Compound & Symmetry & Method & Real permittivity ε′ at 633 nm & Imaginary part of the dielectric function at 633 nm \\
\hline
ThCu3Al2 & Cmmm & r2SCAN & -2.0 & 26 \\
monoclinic ScTe$_2$ & C2/m & r²SCAN+rVV10 & 16 & 15 \\
hexagonal CaAlGe & P-6m2 & r2SCAN & 11 & 13 \\
tetragonal La$_2$MnZnC & P4/mmm & r2SCAN & -3.9 & 16 \\
TlSn2Br6 & C2/m & r²SCAN+rVV10 & 3.1 & 0.52 \\
Pr2Mn3Cu9As7 & P-6 & r2SCAN & 9.5 & 24 \\
tetragonal La$_2$MgAg$_4$Ga$_3$ & P-4m2 & r2SCAN & -5.1 & 14 \\
monoclinic ZrTiN & C2/m & r2SCAN & 3.0 & 18 \\
LaCuAu & P-6m2 & r2SCAN & -10 & 6.7 \\
orthorhombic Dy$_3$Zn$_{11}$ & Immm & r2SCAN & -9.3 & 21 \\
Y2ZrRh2 & Immm & r2SCAN & -2.3 & 21 \\
antiperovskite Tb$_3$InN & - & r2SCAN & 6.9 & 33 \\
tetragonal LaRh$_2$Cu$_4$ & I4/mmm & r2SCAN & -4.0 & 20 \\
hexagonal YbHg$_2$ & P6/mmm & r2SCAN & -14 & 17 \\
tetragonal Ba$_2$Pd$_5$Sb & I4mm & r2SCAN & 1.8 & 17 \\
ScHf3Zr3 & P63/m & r2SCAN & 2.2 & 27 \\
monoclinic Li$_7$Sn$_3$ & P2$_1$/m & r2SCAN & 4.8 & 15 \\
monoclinic TaPd$_8$Al$_2$ & C2/m & r2SCAN & 3.5 & 25 \\
orthorhombic BaPtAs$_2$ & Cmcm & r2SCAN & 0.63 & 12 \\
orthorhombic Sc$_2$RhCuAl$_4$ & Amm2 & r2SCAN & -2.2 & 19 \\
orthorhombic SrAg$_2$O$_3$ & Pmmn & r2SCAN & 3.0 & 3.7 \\
orthorhombic BaLaAu$_{10}$ & Pmmm & r2SCAN & -6.8 & 10 \\
cubic SrAcB$_{12}$ & Fm-3m & r2SCAN & 3.9 & 0.68 \\
WPdPt4 & Pmmm & r2SCAN & -9.0 & 38 \\